Computed values

Cd4O8SiSn in P2/m, no. 10 was studied in PBE+D3 (remark: doubtful: the cell and its end members may not have kept one structure), where its energy of mixing from Cd2SnO4 and Cd2SiO4 in the Pbam structure equals 25.05 meV/atom.